First-principles data

Crystal, Case, Functional, Remark, Initial-state contribution to the Ga 1s binding energy shift from the average over Ga atoms in the defect-free film [eV], Initial-state Ga 1s core-level binding energy shift relative to the same atom in the defect-free structure [eV]
amorphous Ga-Zn oxide (Ga:Zn = 2:1), "Ga atom (bonded to 4 O; 3.22 Å from the defect) at interstitial H (charge +1; as a hydroxyl; nearest metals Ga at 2.4 Å, Ga at 2.6 Å, Zn at 2.6 Å, Ga at 2.6 Å and Zn at 3.2 Å)", r2SCAN meta-GGA, "not checked against measurements; a learned potential made the glass; without the cell's charged background, about 0.2 eV higher per unit of positive charge; with the core hole its sign may differ", -0.28, 0.12
amorphous In-Ga oxide (In:Ga = 1:1), "Ga atom (bonded to 5 O; to 4 O without the defect; 2.12 Å from the defect) at an O vacancy (charge +2; the missing O was bonded to 1 In and 2 Ga; nearest metals Ga at 1.9 Å, Ga at 2.1 Å, In at 2.4 Å, In at 3.4 Å and In at 3.6 Å)", r2SCAN meta-GGA, "not checked against measurements; a learned potential made the glass; without the cell's charged background, about 0.2 eV higher per unit of positive charge; with the core hole its sign may differ", 0.49, 0.63
amorphous InGaZnO₄ generated with a cooling rate of 3 K/ps, "Ga atom (bonded to 4 O; 3.06 Å from the defect) at an O vacancy with one H 2.2 Å away (charge -1; as H on metal; the missing O was bonded to 2 Ga and 1 Zn; the metals nearest to the vacant site are Ga at 1.6 Å, Ga at 1.6 Å, Zn at 2.1 Å, Ga at 3.2 Å and Zn at 3.4 Å)", r2SCAN meta-GGA, "not checked against measurements; a learned potential made the glass; metals trap two of the electrons, and in HSE06 such forms are almost never as stable as charge +1; without the cell's charged background, about 0.2 eV higher per unit of positive charge; with the core hole its sign may differ", 0.14, 0.13
amorphous indium gallium oxide with an atomic In:Ga ratio of 1:5, "Ga atom (neighbours O at 1.88, 1.91, 1.95, 1.98 and 2.03 Å; nearest metal In at 3.05 Å; 2.95 Å from the defect) at interstitial H (charge +1; as a hydroxyl; nearest metals Ga at 2.4 Å, Ga at 2.5 Å, Ga at 2.9 Å, In at 3.0 Å and Ga at 3.1 Å)", r2SCAN meta-GGA, "not checked against measurements; a learned potential made the glass; includes a lasting rearrangement of the glass; without the cell's charged background, about 0.2 eV higher per unit of positive charge; with the core hole its sign may differ", -0.27, -0.30
amorphous gallium zinc oxide with an atomic Ga:Zn ratio of 1:5, "Ga atom (bonded to 4 O; 2.86 Å from the defect) at interstitial H (charge -1; as H on metal; nearest metals Zn at 1.7 Å, Zn at 1.7 Å, Ga at 2.9 Å, Zn at 3.2 Å and Zn at 3.2 Å)", r2SCAN meta-GGA, "not checked against measurements; a learned potential made the glass; usually not the lowest form at this charge; without the cell's charged background, about 0.2 eV higher per unit of positive charge; with the core hole its sign may differ", -0.50, -0.34
amorphous indium gallium oxide with an atomic In:Ga ratio of 2:1, "Ga atom (bonded to 5 O; 3.87 Å from the defect) at two interstitial H from a split H2 (charge 0; as one H on metal and a hydroxyl; the metals nearest to either H are In at 1.7 Å, Ga at 2.5 Å, In at 2.7 Å, In at 2.8 Å and In at 3.0 Å)", r2SCAN meta-GGA, not checked against measurements; a learned potential made the glass; with the core hole its sign may differ, -0.04, 0.08
a-In–Ga–Zn–O with cation ratio In:Ga:Zn = 1:4:1, "Ga atom (bonded to 5 O; 3.21 Å from the defect) at an O vacancy (charge +2; the missing O was bonded to 3 In and 1 Ga; nearest metals In at 2.4 Å, In at 2.5 Å, In at 2.5 Å, Ga at 2.5 Å and Ga at 3.2 Å)", r2SCAN meta-GGA, "not checked against measurements; a learned potential made the glass; includes a lasting rearrangement of the glass; without the cell's charged background, about 0.2 eV higher per unit of positive charge; with the core hole its sign may differ", 0.17, -0.18
amorphous Ga2O3, "Ga atom (bonded to 4 O; 3.86 Å from the defect) at interstitial H (charge -1; as H on metal; nearest metals Ga at 1.5 Å, Ga at 2.6 Å, Ga at 3.4 Å, Ga at 3.4 Å and Ga at 3.5 Å)", r2SCAN meta-GGA, "not checked against measurements; a learned potential made the glass; usually not the lowest form at this charge; without the cell's charged background, about 0.2 eV higher per unit of positive charge; with the core hole its sign may differ", -0.26, -0.03
amorphous gallium zinc oxide with an atomic Ga:Zn ratio of 1:2, "Ga atom (bonded to 4 O; 3.41 Å from the defect) at an O vacancy holding one H (charge +1; as H on metal; the missing O was bonded to 1 Ga and 2 Zn; nearest metals Ga at 1.8 Å, Zn at 1.9 Å, Zn at 2.6 Å, Zn at 3.4 Å and Ga at 3.4 Å)", r2SCAN meta-GGA, "not checked against measurements; a learned potential made the glass; without the cell's charged background, about 0.2 eV higher per unit of positive charge; with the core hole its sign may differ", 0.36, 0.07
amorphous Ga-Zn oxide (Ga:Zn = 5:1), "Ga atom (neighbours O at 1.87, 1.93, 1.96 and 2.05 Å; H at 1.63 Å; nearest metal Ga at 2.88 Å; 1.63 Å from the defect) at an O vacancy with one H 2.1 Å away (charge -1; as H on metal; the missing O was bonded to 3 Ga; the metals nearest to the vacant site are Ga at 1.5 Å, Ga at 1.7 Å, Ga at 2.5 Å, Ga at 3.5 Å and Zn at 3.5 Å)", r2SCAN meta-GGA, "not checked against measurements; a learned potential made the glass; metals trap two of the electrons; without the cell's charged background, about 0.2 eV higher per unit of positive charge; with the core hole its sign may differ", 0.05, -0.15
a-In–Ga–Zn–O with cation ratio In:Ga:Zn = 4:1:1, "Ga atom (neighbours O at 1.84, 1.85 and 1.87 Å; H at 1.59 Å; nearest metal Ga at 3.27 Å; 1.59 Å from the defect) at an O vacancy holding one H (charge +1; as H on metal; the missing O was bonded to 2 In and 1 Ga; nearest metals Ga at 1.7 Å, In at 2.4 Å, In at 2.6 Å, In at 3.3 Å and In at 3.6 Å)", r2SCAN meta-GGA, "not checked against measurements; a learned potential made the glass; without the cell's charged background, about 0.2 eV higher per unit of positive charge; with the core hole its sign may differ", 0.22, 0.44
a-In–Ga–Zn–O with cation ratio In:Ga:Zn = 1:3:2, "Ga atom (bonded to 4 O; 3.24 Å from the defect) at an O vacancy with one H 2.1 Å away (charge -1; as H on metal; the missing O was bonded to 1 In, 1 Ga and 1 Zn; the metals nearest to the vacant site are Zn at 1.5 Å, Ga at 1.6 Å, In at 2.4 Å, Ga at 3.1 Å and Zn at 3.3 Å)", r2SCAN meta-GGA, "not checked against measurements; a learned potential made the glass; the structure isn't a minimum in HSE06; metals trap two of the electrons, and in HSE06 such forms are almost never as stable as charge +1; without the cell's charged background, about 0.2 eV higher per unit of positive charge; with the core hole its sign may differ", -0.29, -0.23